Calculated properties

Crystal, Symmetry, Case, Functional, Remark, Result
CuAsSe4, I4_1md, -, AM05, -, density of electronic states g(E) within roughly 0.4 eV on either side of the Fermi level 0.772 states/eV per atom
C12H8Br2AuN4, P-1, 10 GPa, LDA, "doubtful: the average over energy may be far from the value at the Fermi level itself, and can even change the other way", density of electronic states g(E) within roughly 0.4 eV on either side of the Fermi level 0.102 states/eV per atom
CaTa7O9, P4/mmm, -, LDA, -, density of electronic states g(E) within roughly 0.4 eV on either side of the Fermi level 0.235 states/eV per atom
Sn2Re2S3Te5, P3m1, -, mBEEF, -, density of electronic states g(E) within roughly 0.4 eV on either side of the Fermi level 0.681 states/eV per atom
NbSn2, Fddd, 4 GPa, LDA, -, density of electronic states g(E) within roughly 0.4 eV on either side of the Fermi level 0.520 states/eV per atom
Fe9Co2Pd, P4/mmm, -, HSEsol, -, density of electronic states g(E) within roughly 0.4 eV on either side of the Fermi level 0.319 states/eV per atom; near-EF spin polarization -33.37 %; largest atomic spin magnetic moment 3.164 Bohr magnetons
V5P6, Cmmm, -, GGA-PBEsol, -, density of electronic states g(E) within roughly 0.4 eV on either side of the Fermi level 0.597 states/eV per atom; near-EF spin polarization 3.66 %; largest atomic spin magnetic moment 0.845 Bohr magnetons
WNi2Si3, Pmc2_1, "under biaxial strain of +1.5% in the (100) plane, other dimensions fixed", GGA-PBEsol, -, density of electronic states g(E) within roughly 0.4 eV on either side of the Fermi level 0.266 states/eV per atom; strain energy per atom 7.146 meV atom⁻¹; mean in-plane stress σ∥ (positive = tensile) 5.898 GPa